First-principles data

Hf2SiNi4Ge4 [Immm] by r2SCAN meta-GGA → formation energy -0.3 eV/atom